Computed values

Task: estimate the PBE result for spinel MnO₂ (compare: structure).
Answer: band-gap energy calculated with the Perdew–Burke–Ernzerhof functional 0.59 eV
As measured, MnO2 (β, P42/mnm) has a band gap of 0.26 eV.